Calculated properties

We ran TASK on a dangling bond of Ge3≡Ge• type near the Ge(111)/GeO2 interface (0.8 Å deep in Ge, measured from interface 2) (remark: one site in one model; the same calculation in HSE06 failed its lab check on Si and SiC) and found that its (0/-1) charge transition level above the Ge VBM is 0.04 eV. When a single Ge vacancy in the near-interface region of SiO2 on (001)-oriented Ge (2.0 Å into the Ge from interface 1, at a site bonded to 4 Ge) is calculated with r2SCAN (remark: one site in one model; one charge is only metastable; not converged with the cell's size; the same calculation in HSE06 missed its lab check), the (0/-1) charge transition level above the Ge VBM is -0.06 eV, the (0/-2) charge transition level above the Ge VBM is -0.06 eV, the (-1/-2) charge transition level above the Ge VBM is -0.06 eV, the (-2/-3) charge transition level above the Ge VBM is 0.79 eV and the (-3/-4) charge transition level above the Ge VBM is 1.66 eV. We ran HSE06 on interstitial O in the HfO2/Ge(001) interface region (0.5 Å into the Ge from interface 1, the upper (001) face of Ge against HfO2, bonded to 2 Ge at charge +2, bonded to 1 Ge + 1 Hf at charge -2) (remark: one site in one model; one charge is only metastable; includes a wider rearrangement of the stack; the defect moves or rebonds away from this site; not converged with the cell's size; its depth differs with its charge; this method missed its lab check) and found that its (0/-1) charge transition level above the Ge VBM is 1.70 eV, its energy from the 0/-1 defect level up to the conduction band minimum of germanium is -1.04 eV, its 0/-1 trap level above the valence band edge of amorphous HfO2 is 3.58 eV, its EC − Et (0/-1, a-HfO2) is 1.97 eV, its (0/-2) charge transition level above the Ge VBM is 0.98 eV and its energy from the 0/-2 defect level up to the conduction band minimum of germanium is -0.31 eV. When a near-interface V_Si under pseudomorphic Ge on the (001) face of Si (Δz = 0.7 Å into Si from interface 1, bonded to 2 Ge, 2 Si) is calculated with TASK (remark: one site in one model; one charge is only metastable; a nearby site is lower; a lower state of another sort isn't counted; the same calculation in HSE06 missed its lab check), the (0/-1) charge transition level above the Ge VBM is -0.19 eV and the (-1/-2) charge transition level above the Ge VBM is 0.10 eV.